Calculated properties

monoclinic HfO2 in P21/c, W_Hf-V_O, on the O site with 3 Hf neighbours at a mean 2.08 Å, net spin 2 μB at charge 0 and 3 μB at charge -1, in a metastable form at charge 0 by HSE06 + one-dimensional multiphonon theory (remark: such values missed their lab check badly, and real capture can be far faster) -> direct non-radiative multiphonon capture cross-section for electrons at 300 K, defect initially in charge state 0 6.2e-15 cm², direct non-radiative multiphonon capture cross-section for electrons at 150 K, defect initially in charge state 0 7.2e-15 cm², direct non-radiative multiphonon capture cross-section for electrons at 450 K, defect initially in charge state 0 5.9e-15 cm², direct multiphonon electron capture coefficient at 300 K for the defect in charge state 0 5.8e-08 cm³/s, E_a of the electron capture cross section around 300 K, defect initially in charge state 0 0.00 eV
ordered In0.25Al0.75P in P-43m, Pd_In defect, an ordered alloy, with the pure elements as reservoirs by rev-vdW-DF2 with HSE06 band edges (remark: not checked against measurements) -> formation energy ΔE_f with the Fermi level at the center of the bandgap 1.73 eV, favored charge state for the Fermi level at the gap center -1 e
(101) face of α-cristobalite (SiO2) bearing 4.9 single silanols (≡Si–OH) per square nanometre, reaction B-O-H* + SiH3(NiPr2) → B-O-SiH3* + HNiPr2 (next cycle's ligand exchange; following O-H* + BCl3 → O-BCl2* + HCl and then O-BCl2* + H2O → O-BCl(OH)* + HCl and then O-BCl(OH)* + H2O → O-B(OH)2* + HCl; the grafted B is bonded to one O of the surface), 1.63 nm² cell by r2SCAN+rVV10 (remark: this method missed its lab check on barriers) -> energy barrier relative to the adsorbed reactants 0.23 eV, relative energy of the TS (separated reactants = 0) -0.55 eV, reverse barrier from the adsorbed products 0.40 eV, effective activation barrier E_eff (maximum height of any state above any preceding state, desorption included) 0.40 eV
non-crystalline In-Ga oxide of metal composition In:Ga = 1:2, In atom (bonded to 6 O at 2.10 to 2.36 Å), defect-free, quenched sample 7 by r²SCAN (remark: such values missed their lab check, which had only other elements; a learned potential made the glass) -> C_Q (e²qQ/h) of ¹¹⁵In 250 MHz, quadrupolar asymmetry 0.53
Se at the coincidence interface of Cu(111) with bcc Ta(110), one solute atom per 0.78 nm², matched at 14:10 surface cells, rotated by 10.2°, Ta strained by 3.1% and -2.7% by r²SCAN (remark: not checked against measurements; an idealized interface, with no sites tried inside the Ta; the conductor would break within itself first) -> solute segregation energy to the free Cu fracture surface relative to a substitutional site in bulk Cu (negative if bound) -2.34 eV
4H-CSi in P63mc, V_Si-F_i, 4H polytype, charge -3, on the Si site with 4 C at 1.88 to 1.89 Å, atom: C with 1 F at 1.42 Å and 3 Si at 1.86 to 1.89 Å, 1.4 Å from the defect by HSE06 ΔSCF on r2SCAN geometries (remark: such values missed their lab check) -> ΔE_B(C 1s) relative to the same site in the perfect lattice 0.60 eV, C 1s core-level shift with respect to the site-averaged pristine bulk value 0.57 eV
O vacancy in amorphous In–Sb–O with a cation ratio In:Sb of 5:1, Fermi level at the conduction band minimum, against ½O2 by r²SCAN (remark: a learned potential made the glass; not checked against measurements; some of its traps are shallow in r2SCAN, and may ionise in a larger cell; at some sites another trap is over 1 eV lower) -> σ(E_f) over sites, q = 0 0.49 eV
thermal atomic layer deposition of nickel on Ni(111) from cyclopentadienylnickel nitrosyl and then O3, doses: 10 Pa for 2 s then 100 Pa for 10 s, with 5 s purges by a mean-field microkinetic model on rev-vdW-DF2 (worse than guessing on published processes) (remark: this model missed its lab check; the growth of metal is probably false, as such processes give oxides; may miss an oxide, with no Hubbard U; the model has no sink for the precursor's carbon, so any that stays limits growth; no sign that the precursor is stable; saturation is unsure, as dense layers rebuild the surface; the precursor may go on decomposing, so the real window may end far lower; the film may be impure) -> maximum deposition temperature within the ALD window, scanned from 50 to 400 °C 400 °C
Si(100)-(2×1), with one F on each dimer atom, etch step (*Si)2(*SiF)SiF + F(g) → (*Si)(*SiF)SiF2 + *Si• (F• breaking the Si-Si back bond), 1.18 nm² cell by r2SCAN+rVV10 (remark: not checked against measurements; the path was followed in a higher electronic state) -> product energy with respect to the separated reactants -3.74 eV
amorphous In-Zn oxide (In:Zn = 2:1), O atom (neighbours Zn at 2.03 Å (which has 4 O), In at 2.14 Å (5 O), In at 2.25 Å (6 O), In at 2.29 Å (6 O); 2.67 Å from the defect) at an O vacancy (charge 0; the missing O was bonded to 3 In and 1 Zn; nearest metals In at 1.7 Å, In at 2.2 Å, Zn at 2.3 Å, In at 2.7 Å and Zn at 3.4 Å), 1 eV broadening, energy scale calibrated to ZnO's measured peak by r2SCAN with a full core hole (remark: such values missed their lab check; a learned potential made the glass; it may ionize in a larger cell) -> O K-edge absorption threshold (taken at a cross-section of 0.25 Mb) 531.65 eV, center of mass of the O K-edge XAS spectrum between 528 and 548 eV 538.04 eV, position of the 1st of 2 absorption peaks at the O K edge 533.4 eV, energy of the 2nd of 2 maxima in the oxygen K-edge X-ray absorption spectrum 537.7 eV
Mg at the Σ3 (112)[1-10] symmetric tilt grain boundary (coherent twin) in bcc W, substituting for W, 2.71 solute atoms per nm² by PBEsol + Landauer transport (remark: the same calculation in r2SCAN missed its lab check on pure metals' clean boundaries; the functionals differ widely on the added resistance; may not be converged) -> impurity-induced excess boundary resistance (resistance × area) 0.356 fΩ m², RA 1.32 fΩ m², mean electron reflection probability 54.9 %, ballistic Landauer conductance per unit area 0.4157 ×10¹⁵ S/m²
CH2CH(ads) → C2H2(ads) + H(ads) on clean Si-terminated ZrSi2(021), axes c < a < b by optB88-vdW//rev-vdW-DF2 (remark: the same calculation in rev-vdW-DF2 missed its lab check) -> transition-state energy relative to the adsorbed reactant 0.95 eV